{"compound": "Cd3S2Se", "space_group": "P-4m2", "method": "PET-OMat-S+D3(BJ) (machine-learned potential)", "formation energy from the elements [eV atom⁻¹]": -0.64}
{"compound": "Li3N", "space_group": "P6/mmm", "system": "+1% biaxial strain in the (0001) plane", "method": "AM05", "strain energy E_s [meV/atom]": 0.927, "⟨σ_∥⟩ (tension positive) [GPa]": 1.447}
{"compound": "Cr4Mo2W", "space_group": "R-3m", "method": "DFT (r2SCAN)", "cell volume per atom [Å^3/atom]": 13.3}
{"compound": "CNb3Sn", "space_group": "Cmcm", "system": "+3% (100) biaxial strain", "method": "DFT-PBEsol", "⟨σ_∥⟩ (tension positive) [GPa]": 5.769}
{"compound": "GaSnZn2", "space_group": "Pmma", "method": "optB88-vdW", "remark": "doubtful", "electronic density of states near the Fermi level (within about 0.2 eV) [states/eV per atom]": 0.345}
{"compound": "Ir2MoTi3", "space_group": "P-3m1", "method": "DFT-PBEsol", "cell volume per atom [Å^3/atom]": 14.6}
{"compound": "AgBi2HgSr2", "space_group": "P3m1", "method": "hybrid DFT (HSE06)", "electronic density of states near the Fermi level (within about 0.4 eV) [states/eV per atom]": 0.178}
{"compound": "Mo5Nb2", "space_group": "R-3m", "method": "AM05", "electronic density of states near the Fermi level (within about 0.2 eV) [states/eV per atom]": 0.503}
{"compound": "Li5O4Rh", "space_group": "C2/m", "method": "TPSS", "electronic density of states near the Fermi level (within about 0.2 eV) [states/eV per atom]": 0.329, "DOS spin polarization near E_F [%]": -99.98, "highest spin moment of any atom [μB]": 1.350}
{"compound": "Al8P5Bi3", "space_group": "Amm2", "method": "DD-r2SCANH", "theoretical E_g (direct) [eV]": 1.096}
{"compound": "Sr2NiSO6", "space_group": "I4/m", "method": "DFT (r2SCAN)", "cell volume per atom [Å^3/atom]": 10.7}
{"compound": "CK2P2", "space_group": "I4/mmm", "method": "hybrid DFT (HSE06)", "remark": "doubtful: it relaxed to a cell whose proportions differ from the given one's by over 8%", "formation energy from the elements [eV atom⁻¹]": -0.07}
{"compound": "Ga6Mo", "space_group": "Fm-3m", "method": "DFT (r2SCAN)", "electronic density of states near the Fermi level (within about 0.2 eV) [states/eV per atom]": 0.832}
{"compound": "CoCu6", "space_group": "R-3", "method": "DFT (r2SCAN)", "cell volume per atom [Å^3/atom]": 11.5}
{"compound": "CuF2KPb2S2", "space_group": "P-4m2", "method": "hybrid DFT (HSE06)", "remark": "doubtful", "orientationally averaged effective hole mass (harmonic average) [mₑ]": 0.995}
{"compound": "ordered Ba0.5Sr0.5ZrAs2O8", "space_group": "C2/m", "system": "under +3.6% shear between [010] and [001]", "method": "HLE17", "theoretical E_g (direct) [eV]": 3.809}
{"compound": "AuNi4Pt5", "space_group": "P4/mmm", "method": "r2SCAN+rVV10", "remark": "doubtful: it includes the strain energy of another functional's geometry", "formation energy from the elements [eV atom⁻¹]": -0.09}
{"compound": "Mg2ZrAg", "space_group": "I4/mmm", "method": "EAM (force field)", "single-crystal elastic constant C11 [GPa]": 158.4, "single-crystal elastic constant C12 [GPa]": 24.11, "single-crystal elastic constant C13 [GPa]": 87.16, "single-crystal elastic constant C33 [GPa]": 99.16, "single-crystal elastic constant C44 [GPa]": 52.66}
{"compound": "CdHg3Te4", "space_group": "I-42m", "system": "+1% biaxial strain in the (100) plane", "method": "DFT-PBEsol", "cell volume per atom [Å^3/atom]": 34.6}
{"compound": "C9H3I2NO2S", "space_group": "C2/c", "method": "r2SCAN+D3(BJ)", "cell volume per atom [Å^3/atom]": 15.0}
{"compound": "In3La4", "space_group": "R-3", "method": "DFT (r2SCAN)", "theoretical bandgap [eV]": 0.00}
{"compound": "TaTi2W6", "space_group": "C2/m", "method": "DFT-PBEsol", "cell volume per atom [Å^3/atom]": 15.8}
{"compound": "Cd3Se2Sn2Te3", "space_group": "C2/m", "method": "DFT (r2SCAN)", "cell volume per atom [Å^3/atom]": 27.8}
{"compound": "NiRu3", "space_group": "Pmm2", "system": "+1.5% (001) biaxial strain", "method": "rev-vdW-DF2", "theoretical bandgap [eV]": 0.00}